formula, symmetry, theory, stiffness coefficient c11 [GPa], stiffness coefficient c12 [GPa], stiffness coefficient c13 [GPa], stiffness coefficient c22 [GPa], stiffness coefficient c23 [GPa], stiffness coefficient c33 [GPa]
PdTaB, Cmcm, DFT-r2SCAN, 358, 206, 223, 354, 176, 407